Simulation summary

K3Nb3O12B2 (space group P-62m, #189), (10-10) face, terminated by a half layer of O over K, from the bulk band edges by hybrid DFT (HSE06) => EA 4.53 eV
Cu2YO4 (space group I41/a, #88), (110) face, terminated by a half layer of Y over O, from the bulk band edges by DFT (r2SCAN) => EA 4.18 eV